Computed values

crystal	symmetry	system	method	result
Rh₄YCaGe₄	Cmmm, No. 65	iridium replacing rhodium, 1/12 substitution	HSE06	N(E) within ~0.4 eV of E_F 0.305 states/eV per atom
InPt₅Ge	P4/mmm, No. 123	neutral platinum-site vacancy (12-fold site), supercell size: 28 atoms	PBEsol	N(E) within ~0.4 eV of E_F 0.426 states/eV per atom
BiNiTe	P3m1, No. 156	indium replacing bismuth, 1/9 substitution	BLYP	N(E) within ~0.4 eV of E_F 0.472 states/eV per atom
fcc metallic rhodium	-	-	vdW-DF	N(E) within ~0.4 eV of E_F 1.423 states/eV per atom
Au6Ag	P4/mmm	Ni substituting for Au (12-fold site), 1 in 24	PBEsol	N(E) within ~0.4 eV of E_F 0.380 states/eV per atom
Al₂CuPd₂Y₃Mg	Amm2, No. 38	neutral yttrium-site vacancy (site 2 of 2), supercell size: 36 atoms	HSE06	N(E) within ~0.4 eV of E_F 0.507 states/eV per atom
khatyrkite (CuAl₂)	-	-	LDA	N(E) within ~0.4 eV of E_F 0.337 states/eV per atom
Cu3Au-type InNi₃	-	antimony replacing indium, 1/8 substitution	HSE06	N(E) within ~0.4 eV of E_F 0.260 states/eV per atom; net spin magnetic moment per cell 11.37 Bohr magnetons; largest local magnetic moment (spin contribution) 0.599 Bohr magnetons
Ga₂CuSc	P4/mmm, No. 123	-	r2SCAN+SOC	N(E) within ~0.4 eV of E_F 0.462 states/eV per atom
CaInN	P4/nmm	neutral N vacancy, 24-atom cell	r2SCAN	N(E) within ~0.4 eV of E_F 0.119 states/eV per atom
PtPd3In4	R-3m	neutral Pd vacancy (8-fold site), 32-atom cell	r2SCAN+SOC	N(E) within ~0.4 eV of E_F 0.357 states/eV per atom
ordered PtSSe₀.₅Te₀.₅	Cm, No. 8	neutral copper interstitial defect, supercell size: 36 atoms	HSE12	N(E) within ~0.4 eV of E_F 0.202 states/eV per atom